DFT results

## LiMn3O12P3 (space group No. 15)
r2SCAN+U results
calculated direct band gap: 0.71 eV

## SrGa2Se4 (strontium selenogallate) (space group No. 97)
HSE06 hybrid DFT results
calculated direct band gap: 2.98 eV
calculated fundamental gap including spin–orbit effects: 2.70 eV

## GdI2Br (space group C2/m)
HSE06 hybrid DFT results
calculated direct band gap: 3.70 eV
calculated fundamental gap including spin–orbit effects: 3.35 eV

## EuAu2Cl8 (space group I422)
HSE06 hybrid DFT results
calculated direct band gap: 0.34 eV

## C2CuNa (space group No. 123)
HSE06 hybrid DFT results
calculated direct band gap: 2.13 eV
calculated fundamental gap including spin–orbit effects: 1.98 eV

## Sc7Cl12 (space group R3)
HSE06 hybrid DFT results
calculated direct band gap: 1.39 eV

## Ag3PO4 (space group P-43n)
HSE06 hybrid DFT results
calculated direct band gap: 1.91 eV
calculated fundamental gap including spin–orbit effects: 1.76 eV

## BaO2Pt (space group No. 63)
HSE06 hybrid DFT results
calculated direct band gap: 1.89 eV
calculated fundamental gap including spin–orbit effects: 1.85 eV
calculated spin-orbit-corrected direct band-gap energy: 1.85 eV

## Na5P3O10 (pentasodium triphosphate) (space group No. 15)
HSE06 hybrid DFT results
calculated direct band gap: 6.65 eV
calculated fundamental gap including spin–orbit effects: 6.57 eV

## Rb2AuGaCl6 (space group P1)
r2SCAN+rVV10 results
calculated direct band gap: 3.95 eV
calculated fundamental gap including spin–orbit effects: 3.55 eV

## Cl9Mn2Rb3Sn (space group No. 164)
r2SCAN+U+rVV10 results
calculated direct band gap: 3.32 eV
calculated fundamental gap including spin–orbit effects: 3.11 eV

## orthorhombic perovskite praseodymium orthogallate
GW (G0W0 from r2SCAN) results
remark: 4f levels left out
calculated direct band gap: 6.08 eV
quasiparticle residue at the top of the valence band: 0.78
QP weight at the CBM: 0.84

## CdMgTe2 (space group No. 122)
GW (G0W0 from r2SCAN) results
calculated direct band gap: 2.94 eV
quasiparticle residue at the top of the valence band: 0.78
QP weight at the CBM: 0.80
calculated fundamental gap including spin–orbit effects: 2.69 eV
calculated spin-orbit-corrected direct band-gap energy: 2.69 eV

## F6PuRbZn (space group No. 74)
HSE06 hybrid DFT results
calculated direct band gap: 3.93 eV

## CoMnS4 (space group P21/c)
HSE06 hybrid DFT results
calculated direct band gap: 0.55 eV

## Br5CdCsK2 (space group No. 140)
HSE06 hybrid DFT results
calculated direct band gap: 4.17 eV
calculated fundamental gap including spin–orbit effects: 3.96 eV

## Ba4GeN4 (space group No. 2)
HSE06 hybrid DFT results
calculated direct band gap: 2.12 eV
calculated fundamental gap including spin–orbit effects: 2.11 eV

## Li3PaPu3S8 (space group R-3m)
r2SCAN meta-GGA results
calculated direct band gap: 0.19 eV
calculated fundamental gap including spin–orbit effects: 0.06 eV

## W3MoTe2Se6 (space group P-6m2)
HSE06 hybrid DFT results
calculated direct band gap: 0.88 eV
calculated fundamental gap including spin–orbit effects: 0.58 eV
calculated spin-orbit-corrected direct band-gap energy: 0.58 eV

## CdF4H2 (space group No. 70)
HSE06 hybrid DFT results
calculated direct band gap: 7.24 eV
calculated fundamental gap including spin–orbit effects: 7.13 eV

## BaN3Ni (space group No. 12)
HSE06 hybrid DFT results
calculated direct band gap: 1.86 eV
calculated fundamental gap including spin–orbit effects: 1.67 eV

## Cs2HgS8U3 (space group No. 8)
HSE06 hybrid DFT results
calculated direct band gap: 1.17 eV

## C11H15ClN2O2 (space group No. 11)
HSE06 hybrid DFT results
calculated direct band gap: 2.56 eV
calculated fundamental gap including spin–orbit effects: 2.54 eV

## BF9Ge3 (space group No. 14)
r2SCAN+rVV10 results
calculated direct band gap: 5.50 eV